First-principles data

According to harmonic transition-state theory on RPBE//rev-vdW-DF2, the elementary step CH3NC(CH2)NCH2* + O* → CH3NC(CH2)NCH* + OH* on Ru(10-11) has a log10 of the forward rate constant in site⁻¹ s⁻¹ at 200 °C and unit coverages of -1.5, a log10 of the forward rate constant in site⁻¹ s⁻¹ at 300 °C and unit coverages of 1.1, a log10 of the forward rate constant in site⁻¹ s⁻¹ at 400 °C and unit coverages of 2.9 and a log10 of the reverse reaction rate per site in s⁻¹ at unit coverages and 300 °C of 3.8.
At the DFT-r2SCAN level, an O atom (bonded to 2 In and 1 Zn at 1.93 to 2.12 Å) in amorphous indium gallium zinc oxide with an atomic ratio of In:Ga:Zn = 1:3:2 (defect-free, quenched sample 3) (remark: such values missed their lab check; a learned potential made the glass) shows an electric quadrupole coupling constant C_Q of the O-17 nucleus of 4.90 MHz and an electric field gradient asymmetry parameter of 0.03.
At the LAK level, hexagonal Ni3Li5N3 (P-62m) (remark: not checked against measurements) shows a spin-summed Fermi surface area of 26.5 Å⁻², a Fermi velocity averaged over the Fermi surface of 6.16 ×10⁵ m/s and a Fermi-level DOS per atom of 0.301 states/(eV atom).
At the DFT-r2SCAN level, the 90° partial dislocation of Shockley type in cubic GaP (F-43m) (Burgers vector 1/6⟨112⟩, line along ⟨110⟩, glide plane (111), core structure: glide set, with the double-period reconstruction, dipole array with cores 19 Å apart) (remark: not checked against measurements) shows a shortest Ga-P bond length at the Ga core of 2.31 Å, a length of the most extended gallium–phosphorus bond at the gallium core of 2.51 Å and a Ga–Ga bond distance in the Ga core of 2.46 Å.
According to transition-state theory on rev-vdW-DF2//r2SCAN+rVV10, the reaction Si-H* + MoCl5 → Si-Cl* + MoHCl4 on dimerized Si(100)-(2×1) surface saturated with one H atom per dimer atom (1.18 nm² cell, gas at 10 Pa) (remark: this method missed its lab check on sticking probabilities) has an Arrhenius activation energy of the reaction from the adsorbed state at 250 °C of 0.64 eV, a common logarithm of the forward reaction rate coefficient (per second, from the adsorbed state) at 250 °C of 5.9, a log10 of the backward rate constant (s⁻¹) at 250 °C of 8.2 and a log10 of the probability of reaction per gas-surface collision at 250 °C of -4.7.
According to r2SCAN+rVV10, substitutional N on the Se site in freestanding 2H-MoSe2 monolayer (remark: not checked against measurements) has a neutral defect formation energy referenced to N2 gas and solid Se of 1.46 eV.
At the PBEsol on rescaled r2SCAN geometries level, an oxygen interstitial defect in cubic AlRu (Pm-3m) (under 1 bar of O2, if no compound forms) (remark: not checked against measurements; beyond the dilute limit, so only a formal value) shows a log₁₀ c_eq (dissolved O atoms per host atom, T = 100 °C) of 5.6, a log₁₀ c_eq (dissolved O atoms per host atom, T = 400 °C) of 1.1 and a log₁₀ c_eq (dissolved O atoms per host atom, T = 800 °C) of -1.0.
According to r2SCAN-D4//ωB97X-D3(BJ), gaseous BCl(NMe3) (name: chloro(trimethylamine)boron) (remark: not checked against measurements) has a vertical ionization energy of 6.44 eV and an adiabatic ionization energy of 5.72 eV.
At the DFT-r2SCAN level, a substitutional ruthenium impurity at the titanium site in tetragonal TiBaO3 (P4mm) (remark: the perfect host is probably unstable at 0 K; the spin is unsure) shows an unpaired electron count at charge +4 of 0.0, an unpaired electron count at charge +3 of 1, an unpaired electron count at charge +2 of 2, an unpaired electron count at charge +1 of 3, an unpaired electron count at charge 0 of 2 and an unpaired electron count at charge -1 of 1.
At the r2SCAN+rVV10 level, t-Hf0.5Zr0.5O2:Ba (P42/nmc) with 3.12% Ba on the cation sublattice and 1.56% charge-compensating V_O on the O sublattice (clamped to the polar phase's (111) plane at -1% biaxial strain, in its own lowest orientation, one quasi-random Zr16Hf15BaO63 cell) (remark: this method missed its lab check; the tetragonal cell is distorted, and is tetragonal only on average) shows an average clamped static dielectric constant of 28.9, a strain-clamped static relative permittivity normal to the film, c axis at about 55° to the normal of 30.2, a lowest eigenvalue of the clamped static dielectric tensor of 26.0, a second-largest principal static permittivity at constant strain of 29.2 and a largest principal static dielectric constant at fixed strain of 31.6.
According to DFT-PBEsol, wurtzite Al0.67Sc0.33N alloyed with Ca and Hf at 8.33% and 8.33% of the cation sites, respectively (stress-free, one quasi-random Al24Sc16Hf4Ca4N48 cell) (remark: the same calculation in r2SCAN+rVV10 missed its lab check) has an ε_∞ perpendicular to c of 5.81 and an ε∞ (E ∥ c) of 6.22.
According to r2SCAN+rVV10, wurtzite GaN alloyed with Ca and Ta at 16.7% and 8.33% of the cation sites, respectively (stress-free, one quasi-random Ga36Ca8Ta4N48 cell, uniform polarization reversal through the layered hexagonal structure) (remark: this method missed its lab check; real films switch at far lower fields) has a homogeneous-switching coercive field from the path's steepest slope, forward of 33.6 MV/cm and an E_c,int from the path's maximum slope, backward direction of 30.9 MV/cm.
At the DFT-HSE06 level, a vacancy of S next to interstitial H in zinc-blende ZnS (F-43m) (in its lowest form at each charge) (remark: the pair may not be bound; not checked against measurements) shows a (3+/1+) CTL above the VBM of 0.39 eV, a pressure coefficient of ε(+3/+1) − E_V of -110 meV/GPa and a d[E_C − ε(+3/+1)]/dP of 173 meV/GPa.
At the HSE06 on r2SCAN+rVV10 geometries level, ZrO2:Ti (Pca2₁, Ti on 6.25% of cation sites) ((111) film at -3% biaxial strain, one quasi-random Zr30Ti2O64 cell, uniform polarization reversal with oxygen crossing the cation planes, through Pbcm) (remark: not checked against measurements) shows a polarization switching barrier of 116.9 meV per formula unit.
At the one-shot HSE06 on r2SCAN+rVV10 orbitals and geometries level, a freestanding (111)-oriented monoclinic Hf0.5Zr0.5O2 (P21/c) thin film with a thickness of 5 cation layers (Hf and Zr in alternate planes, in-plane lattice relaxed, with areas as cut, bare) (remark: not checked against measurements) shows a surface energy σ (mean of both faces) of 1.23 J m-2 and a ΔE_tot w.r.t. the bulk P21/c phase of 375.3 meV per cation.
At the DFT-PBEsol level, Si randomly substituted for Ru in cubic RuSi (Pm-3m) (6.1 per 100 lattice sites, or 12% of the Ru sites) (remark: many defects may have changed form on relaxing; not fully relaxed) shows a smallest nearest-neighbour separation between ruthenium atoms of 2.82 Å, a smallest separation between any ruthenium atom and its nearest silicon neighbour of 2.31 Å and a smallest nearest-neighbour separation between silicon atoms of 2.25 Å.
According to rev-vdW-DF2//r2SCAN+rVV10, an inhibitor layer of butanoic acid (bound by nPrCOOH + OH* → C4H7O2* + H2O) on a-HfO2 with a surface OH coverage of 6.7 per nm² (1.19 nm² cell) (remark: r2SCAN+rVV10 missed its lab check on layers' densities and losses; one patch of a glass that a learned potential made) has a ΔE_rxn per added molecule, 0 → 0.8 nm⁻² of -0.48 eV, a ΔE_rxn per added molecule, 0.8 → 1.7 nm⁻² of -0.62 eV, a ΔE_rxn per added molecule, 1.7 → 2.5 nm⁻² of -0.92 eV, a ΔE_rxn per added molecule, 2.5 → 3.3 nm⁻² of -1.00 eV, a ΔE_rxn per added molecule, 3.3 → 4.2 nm⁻² of -0.18 eV and a ΔE_rxn per added molecule, 4.2 → 5 nm⁻² of -0.15 eV.
At the DFT (LDA) level, Ba-substituted perovskite SrTiO3 (4 Ba on Sr sites per 8 formula units) (one quasi-random cell, (001) film at -2% biaxial strain, space group P42mc, pseudocubic axes a ≤ b) (remark: not checked against measurements; for one orientation of the dopants; the cell is polar, so this may be a frozen ferroelectric's response; omits the quantum motion that keeps real SrTiO3 non-polar; includes local shifts around the defects) shows an ionic polarisation (point-charge model, formal valences) of 23.8 μC/cm².
At the PBE0-D3(BJ)//ωB97X-D3(BJ) level, the gas-phase ion-pair formation e⁻ + AlCl(NEt2) → Al(NEt2)⁺ + Cl⁻ + e⁻ (remark: not checked against measurements) shows a thermochemical threshold E_th(0 K) of 7.38 eV.
At the transition-state theory on optB88-vdW//r2SCAN+rVV10 level, the reaction HfCp(NMe2)3 → C11H22HfN3* + H* (by C-H scission; HfCp(NMe2)3 = (cyclopentadienyl)tris(dimethylamido)hafnium) on clean (111) facet of Cu (0.88 nm² cell, gas at 10 Pa) (remark: r2SCAN+rVV10 missed its lab check on sticking probabilities) shows a log10 of the backward rate constant (s⁻¹) at 250 °C of 11.2 and a log10 of the probability of reaction per gas-surface collision at 250 °C of -0.8.
According to B2GP-PLYP-D3(BJ)//ωB97X-D3(BJ), the gas-phase DI process e⁻ + Sc(SiH3)3 → Sc(SiH3)2⁺ + SiH3 + 2e⁻ accompanied by isomerization of the fragment ion (remark: not checked against measurements) has a thermochemical threshold E_th(0 K) of 8.48 eV.
According to rev-vdW-DF2, AlH(CH3)2I(ads) on Al3Ta(110) with Al termination (remark: this method missed its lab check) has a ΔE_f [Al(s), CH4(g), HI(g), H2(g) reference] of -1.31 eV.
According to ωB97M-V//ωB97X-D3(BJ), gaseous GeCl3(NH2) (name: aminotrichlorogermane) has a Cl-centred 3p character of the orbital holding the additional electron in the structurally relaxed anion of 45 %, a Ge-centred 4s character of the orbital holding the additional electron in the structurally relaxed anion of 28 %, a Ge-centred 4p character of the orbital holding the additional electron in the structurally relaxed anion of 18 % and a root-mean-square orbital radius r_rms of the excess electron (relaxed anion) of 2.2 Å.
According to r2SCAN ΔSCF on r2SCAN+rVV10 geometries, a C atom (in C6H18N3O3Sn; bonded to 3 H and N; one of 5 alike) of the adsorbed product of the step O-Sn(NMe2)3* + O3 → O-Sn(NMe2)2(NMeCH2-OOOH)* (earlier: Sn(NMe2)4 binds at O-H and loses NMe2 as HNMe2) on (101) face of alpha-cristobalite SiO2 carrying 4.9 hydroxyls per square nanometre as single silanols (coverage 0.61 per nm²) (remark: not checked against measurements; the product may have lower forms) has a XPS chemical shift of C 1s relative to carbon bonded to 3 H and N in gaseous tetrakis(dimethylamino)tin of 0.40 eV, an initial-state term of the carbon 1s core-level shift (CLS), taking carbon bonded to 3 H and N in an isolated Sn[N(CH₃)₂]₄ molecule as zero of 1.10 eV and a final-state (screening) part of the C 1s shift (relative to C bonded to 3 H and N in gaseous Sn(NMe2)4) of -0.70 eV.
According to DFT-r2SCAN, an In atom (bonded to 5 O; 3.31 Å from the defect) at an O vacancy holding two H (charge +2; as one H on metal and a hydroxyl; the missing O was bonded to 1 Ga and 3 Zn; nearest metals Zn at 1.8 Å, Zn at 1.9 Å, Zn at 2.7 Å, Ga at 3.1 Å and In at 3.4 Å) in am-InGaZnO4 (remark: such values missed their lab check, which had only other elements; a learned potential made the glass; the sign means little, as η is near 1) has a ¹¹⁵In NMR quadrupolar coupling parameter C_Q of 98 MHz and an electric field gradient asymmetry parameter of 0.90.
According to ωB97M-V/SMD//B3LYP-D4, the second intermediate (Int2) for HF2⁻ attack on Si(OH)F2-OSiH3 (a cluster representing SiO2) leading to Si–O bond rupture in water (6 further explicit waters, etchant at 1 mol/L, associative path; at this point: adduct) has a Wiberg bond index (WBI) for the Si-O bond to the departing group of 0.49, a partial charge on the central Si from IAO population analysis of 1.94 e and an IAO charge on the leaving O of -0.98 e.
According to LDA on r2SCAN+rVV10 geometries, an unsupported (001) nanosheet comprising 6 cationic layers of orthorhombic Pca21-ZrO2 (polar axis c, with 1 × (O replaced by N on the positive face and H⁺ added on the negative face) per 27 Å² cell) (remark: not checked against measurements; sensitive to the arrangement of H) has a vacuum level difference between the polar faces (positive minus negative) of 1.26 eV.
At the optB88-vdW//rev-vdW-DF2 level, cyclo[CH2CH2CH2CH2CH] adsorbed on Al/Co-terminated CoAl(110) (remark: the same calculation in rev-vdW-DF2 missed its lab check) shows an E_form using CH4 gas and H2 gas as references of 3.71 eV.
According to PBE0-D3(BJ)/SMD//B3LYP-D4, the hydrolytic splitting of the Ge–Ge bond of the Ge model cluster Ge(GeH3)(OH)2-GeH3 in water with the help of H3PO4 (3 further explicit waters, etchant at 1 mol/L, direct path with no adduct) (remark: this method missed its lab check; in ωB97M-V/SMD it lies below a neighboring minimum, so is no barrier from that side) has a G_TS1 − ΣG(isolated reactants) at 25 °C (forming Ge–O and breaking Ge–Ge with H transfer) of 128.8 kJ mol⁻¹.
At the ωB97M-V//ωB97X-D3(BJ) level, gaseous GaOI (name: iodooxogallium) (remark: not checked against measurements; probably a little low, as the bonds to iodine come out too short) shows an E(neutral) − E(anion) with both at the neutral equilibrium geometry of 0.86 eV and a first VDE of the corresponding monoanion of 2.97 eV.
According to DFT-r2SCAN, an In atom (bonded to 5 O; 3.53 Å from the defect) at an O vacancy (charge +2; the missing O was bonded to 4 Ga; nearest metals Ga at 2.2 Å, Ga at 2.2 Å, Ga at 2.5 Å, Ga at 2.7 Å and Ga at 3.5 Å) in a-InGaO (In:Ga = 1:5) (remark: not checked against measurements; a learned potential made the glass; without the cell's charged background, about 0.2 eV higher per unit of positive charge; with the core hole its sign may differ) has an initial-state In 1s binding energy relative to the average for indium in the defect-free film of -0.19 eV and an initial-state chemical shift of the In 1s XPS binding energy from the same atom's defect-free value of 0.08 eV.
According to DD-PBE0, a substitutional H on an O site in amorphous indium zinc oxide (In/Zn = 2/1) (Fermi level at the conduction band minimum, against ½O2 and ½H2) (remark: a learned potential made the glass; not checked against measurements; some of its traps are shallow in r2SCAN, and may ionise in a larger cell) has a site-to-site variation (standard deviation) of ΔH_f for the defect with charge -1 of 0.71 eV.